- wurtzite BeO, boron on the beryllium site (BBe), charge state -1, Cs symmetry: PBEsol at r2SCAN's lattice average distance between the defect B atom and 3 neighboring O atoms 1.536 Å